First-principles data

Task: estimate the ωB97M-V//PBE0-D3(BJ) result for the gas-phase reaction TaF4(NHMe) → TaHF4 + HN=CH2 (remark: not checked against measurements).
Answer: reaction enthalpy ΔHr at T = 298 K 229.4 kJ mol⁻¹, ΔGr at 298 K and 1 bar 182 kJ mol⁻¹, ΔGr at 500 K and 1 bar 149 kJ mol⁻¹ and ΔGr at 700 K and 1 bar 117 kJ mol⁻¹

Task: estimate the PBE0-D3(BJ)//ωB97X-D3(BJ) result for the silyl-transfer reaction WF6 + Si2Cl6 → W(SiCl3)F5 + SiCl3F in the gas phase (remark: not checked against measurements).
Answer: enthalpy change of the reaction at 298 K 34.9 kJ mol⁻¹